{"formula": "Ag₁₂InAu₃", "sg": "Fmm2", "xc": "DFT (r2SCAN)", "average distance d_avg from Au to the 12 nearest atoms [Å]": 2.914}
{"formula": "Mg₃Pd₅AuZn₃", "sg": "Imm2", "xc": "DFT-PBEsol", "average distance d_avg from Au to the 12 nearest atoms [Å]": 2.785}
{"formula": "Ag₃Au₃Cu", "sg": "Imm2", "xc": "DFT (r2SCAN)", "average distance d_avg from Au to the 12 nearest atoms [Å]": 2.874}
{"formula": "Ag₂Au₆Al", "sg": "Immm", "xc": "DFT (r2SCAN)", "average distance d_avg from Au to the 12 nearest atoms [Å]": 2.897}
{"formula": "Au₅Sn", "sg": "C2/m", "xc": "DFT (r2SCAN)", "average distance d_avg from Au to the 12 nearest atoms [Å]": 2.966}
{"formula": "TiCuAu₈", "sg": "C2/m", "xc": "DFT (r2SCAN)", "average distance d_avg from Au to the 12 nearest atoms [Å]": 2.878, "average distance d_avg from Cu to the 12 nearest atoms [Å]": 2.853}
{"formula": "Pd₅AgAu₂", "sg": "Cmmm", "xc": "DFT (r2SCAN)", "average distance d_avg from Au to the 12 nearest atoms [Å]": 2.817}
{"formula": "FeAu₅", "sg": "C2/m", "xc": "DFT (r2SCAN)", "average distance d_avg from Au to the 12 nearest atoms [Å]": 2.896}
{"formula": "Ti₄Ag₃Au₅", "sg": "Imm2", "xc": "DFT (r2SCAN)", "average distance d_avg from Au to the 12 nearest atoms [Å]": 2.928}
{"formula": "AgAu5Ge2", "sg": "Amm2", "xc": "DFT-PBEsol", "average distance d_avg from Au to the 12 nearest atoms [Å]": 2.900}
{"formula": "AgAu₂Ge", "sg": "Cmcm", "xc": "DFT-PBEsol", "average distance d_avg from Au to the 12 nearest atoms [Å]": 2.898}
{"formula": "MnAg4Au4Cu2", "sg": "Cm", "xc": "DFT-PBEsol", "average distance d_avg from Au to the 12 nearest atoms [Å]": 2.816, "average distance d_avg from Ag to the 12 nearest atoms [Å]": 2.816}
{"formula": "Pd₂Au₈Ag", "sg": "C2/m", "xc": "DFT (r2SCAN)", "average distance d_avg from Au to the 12 nearest atoms [Å]": 2.890}